1. charge-compensated Gd-doped tetragonal HfO2 (P42/nmc) with Gd on 6.25% of cation sites and vacancies on 1.56% of O sites, on a (111) polar-phase template at -3% epitaxial strain, in its own energetically favored orientation, one Hf30Gd2O63 quasirandom configuration: r2SCAN (remark: not checked against measurements; the tetragonal cell is distorted, and is tetragonal only on average) mean electronic dielectric constant 4.53
2. low-density a-InGaZnO4 model with ρ = 4.75 g·cm⁻³, O atom (bonded to 2 Ga and 1 Zn; 2.68 Å from the defect) at interstitial H (charge -1; as H on metal; nearest metals Ga at 1.7 Å, Zn at 1.8 Å, Ga at 3.1 Å, In at 3.4 Å and In at 3.5 Å): HSE06 on r²SCAN geometries (remark: such values missed their lab check; a learned potential made the glass; usually not the lowest form at this charge) C_Q (e²qQ/h) of ¹⁷O 2.76 MHz